Computed values

monoclinic Au2NiZn2 [C2/m, #12], (001)-oriented surface, 5.3 Å film; r2SCAN meta-GGA; ⟨d_NN⟩ 2.487 Å; geometric slab thickness excluding atomic radii 3.153 Å; minimum interatomic distance 2.451 Å
Fe4Pt4Ni [I4/mmm], (100) surface, 8.1 Å film; GGA-PBEsol; ⟨d_NN⟩ 2.540 Å; geometric slab thickness excluding atomic radii 6.627 Å; minimum interatomic distance 2.431 Å
AgGaO2 [Pna21], (100) surface, 8.2 Å film; r2SCAN meta-GGA; ⟨d_NN⟩ 1.902 Å; geometric slab thickness excluding atomic radii 6.997 Å; minimum interatomic distance 1.773 Å
tetragonal Cu4S4Zr [I-42m, #121], (001)-oriented surface, 21.4 Å film; HSE06 hybrid DFT; ⟨d_NN⟩ 2.347 Å; geometric slab thickness excluding atomic radii 19.00 Å; minimum interatomic distance 2.267 Å
trigonal CIn2NV4 [P-3m1, #164], (10-10)-oriented surface, 5.2 Å film; GGA-PBEsol; ⟨d_NN⟩ 2.172 Å; geometric slab thickness excluding atomic radii 4.857 Å; minimum interatomic distance 1.909 Å
CaAg2GeS4 [I222], (100) surface, 10.2 Å film; r2SCAN meta-GGA; ⟨d_NN⟩ 2.389 Å; geometric slab thickness excluding atomic radii 9.497 Å; minimum interatomic distance 2.220 Å
cubic MoNb [Pm-3m, #221], (110)-oriented surface, 11.3 Å film; r2SCAN meta-GGA; ⟨d_NN⟩ 2.744 Å; geometric slab thickness excluding atomic radii 8.996 Å; minimum interatomic distance 2.728 Å
δ-lithium aluminum oxide, (110)-oriented surface, 5.5 Å film; HSE06 hybrid DFT; ⟨d_NN⟩ 1.803 Å; geometric slab thickness excluding atomic radii 4.220 Å; minimum interatomic distance 1.742 Å
ZrIrCuAl [F-43m], (110) surface, 6.6 Å film; r2SCAN meta-GGA; ⟨d_NN⟩ 2.620 Å; geometric slab thickness excluding atomic radii 4.615 Å; minimum interatomic distance 2.578 Å
SmVO4 (samarium vanadate), (101) surface slab, about 9 Å thick, with S for the outermost O; GGA-PBEsol; ⟨d_NN⟩ 1.843 Å; thickness t measured between outermost atomic centres 9.509 Å; distance from a substituted site to the nearest host atom in the film 2.205 Å
orthorhombic As5B4Ga [Imm2, #44], (100)-oriented surface, 3.5 Å film; r2SCAN meta-GGA; ⟨d_NN⟩ 2.020 Å; geometric slab thickness excluding atomic radii 2.576 Å; minimum interatomic distance 1.967 Å
Cd4SSe2Te [I-42m], (100) surface, 15.3 Å film; HSE06 hybrid DFT; ⟨d_NN⟩ 2.563 Å; geometric slab thickness excluding atomic radii 13.18 Å; minimum interatomic distance 2.393 Å
orthorhombic Ag3Au [Cmcm, #63], (001)-oriented surface, 9.4 Å film; r2SCAN meta-GGA; ⟨d_NN⟩ 2.885 Å; geometric slab thickness excluding atomic radii 7.140 Å; minimum interatomic distance 2.879 Å
Ti2TaSn [P4/mmm], (110) surface, 9.6 Å film; r2SCAN meta-GGA; ⟨d_NN⟩ 2.783 Å; geometric slab thickness excluding atomic radii 7.986 Å; minimum interatomic distance 2.697 Å
orthorhombic C3CrTaZr [Imm2, #44], (010)-oriented surface, 8.9 Å film; r2SCAN meta-GGA; ⟨d_NN⟩ 2.161 Å; geometric slab thickness excluding atomic radii 6.832 Å; minimum interatomic distance 2.066 Å
Mg2Ag3In [P-3m1], (11-20) surface, 7.0 Å film; r2SCAN meta-GGA; ⟨d_NN⟩ 2.827 Å; geometric slab thickness excluding atomic radii 5.252 Å; minimum interatomic distance 2.773 Å
ThCr2Si2-type BaRu2As2 [I4/mmm], (101) surface, 3.9 Å film; r2SCAN meta-GGA; ⟨d_NN⟩ 2.589 Å; geometric slab thickness excluding atomic radii 2.849 Å; minimum interatomic distance 2.345 Å
orthorhombic BeHgS3Zn [Imm2, #44], (100)-oriented surface, 5.6 Å film; HSE06 hybrid DFT; ⟨d_NN⟩ 2.232 Å; geometric slab thickness excluding atomic radii 4.286 Å; minimum interatomic distance 2.049 Å
orthorhombic Sn4Sr [Cmcm, #63], (110)-oriented surface, 13.7 Å film; r2SCAN meta-GGA; ⟨d_NN⟩ 3.107 Å; geometric slab thickness excluding atomic radii 12.08 Å; minimum interatomic distance 2.863 Å
monoclinic Ca3Ge4Ir2 [C2/m, #12], (010)-oriented surface, 4.3 Å film; r2SCAN meta-GGA; ⟨d_NN⟩ 2.569 Å; geometric slab thickness excluding atomic radii 3.066 Å; minimum interatomic distance 2.344 Å
9R lithium metal [R-3m, #166], (0001)-oriented surface, 5.0 Å film; r2SCAN meta-GGA; ⟨d_NN⟩ 2.926 Å; geometric slab thickness excluding atomic radii 2.326 Å; minimum interatomic distance 2.926 Å
orthorhombic Bi2Co2ScTa [Pmn21, #31], (010)-oriented surface, 8.6 Å film; HSE06 hybrid DFT; ⟨d_NN⟩ 2.500 Å; geometric slab thickness excluding atomic radii 7.037 Å; minimum interatomic distance 2.271 Å
Pd3Se2 [Cmcm], (100) surface, 3.6 Å film; r2SCAN meta-GGA; ⟨d_NN⟩ 2.392 Å; geometric slab thickness excluding atomic radii 4.362 Å; minimum interatomic distance 2.374 Å
tetragonal Ir3Ni [I4/mmm, #139], (100)-oriented surface, 9.4 Å film; r2SCAN meta-GGA; ⟨d_NN⟩ 2.588 Å; geometric slab thickness excluding atomic radii 7.384 Å; minimum interatomic distance 2.543 Å